Calculated properties

formula & functional & remark & splitting to the next level [meV] \\
\hline
crystal of GaAs strained to −0.31% and doped with 1×10¹³ silicon atoms per cubic centimeter & VASP (r2SCAN) & the next with an even envelope & 11.7 \\
InP with 2×10¹⁶ cm⁻³ Zn at +0.2% strain & VASP (PBEsol) & the next with an even envelope & 7.79 \\
Ge-doped InP (1×10¹⁷ cm⁻³) under +0.32% strain & VASP (PBEsol) & the next with an even envelope & 13.5 \\
strained Si:Bi ([Bi] = 5×10¹⁶ cm⁻³, ε = −0.2%) & effective-mass theory with HSE06 parameters and dopant level & the next with an even envelope & 18.9 \\
Cd-doped GaP (5×10¹⁶ cm⁻³) under +0.39% strain & VASP (PBEsol) & the next with an even envelope & 20.2 \\
crystal of InP strained to +0.6% and doped with 4×10¹³ cadmium atoms per cubic centimeter & VASP (PBEsol) & the next with an even envelope & 24.7 \\
C-doped GaP (8×10¹⁶ cm⁻³) under +0.5% strain & VASP (PBEsol) & the next with an even envelope & 26.2 \\
Si doped with 3×10¹⁴ cm⁻³ B under +0.6% strain & effective-mass theory with HSE06 parameters and dopant level & the next with an even envelope & 25.9 \\
Hg-doped GaAs (1.5×10¹⁴ cm⁻³) under +0.6% strain & VASP (r2SCAN) & the next with an even envelope & 24.7 \\
Hg-doped InP (1.2×10¹⁵ cm⁻³) under +0.52% strain & VASP (PBEsol) & the next with an even envelope & 22.2 \\
Si doped with 4×10¹⁴ cm⁻³ As under +0.45% strain & VASP (r2SCAN) & the next with an even envelope & 4.67 \\